TiNbO4 (Cmmm); PW91; softest optical mode frequency at q = 0 (negative if unstable): 116.0 cm^-1
lithium niobite (LiNbO2), (0001)-plane biaxial strain: -0.5%; DFT (PBE); softest optical mode frequency at q = 0 (negative if unstable): 66.12 cm^-1; average ε∞: 8.561
InAlO3 (R3m), (10-10)-plane biaxial strain: -0.75%; MACE-MPA-0 (machine-learned potential); softest optical mode frequency at q = 0 (negative if unstable): 177.5 cm^-1
CdHgS2 (R3m); DFT (PBE); softest optical mode frequency at q = 0 (negative if unstable): 31.64 cm^-1
CsCaI2Br (Pmmm), (001)-plane biaxial strain: +2%; DFT (PBEsol); softest optical mode frequency at q = 0 (negative if unstable): 13.72 cm^-1; average ε∞: 3.465
KCo2In9 (P6/mmm), under 2 GPa pressure; PET-MAD-S 1.6 (machine-learned potential); softest optical mode frequency at q = 0 (negative if unstable): 18.63 cm^-1
In4PAs3 (Cmm2), (100) plane strained biaxially by +3.6%, remaining dimensions unchanged; GFN1-xTB (tight binding); softest optical mode frequency at q = 0 (negative if unstable): 39.93 cm^-1
TaNbCo4 (P-6m2); PET-OMat-S (machine-learned potential); softest optical mode frequency at q = 0 (negative if unstable): 41.80 cm^-1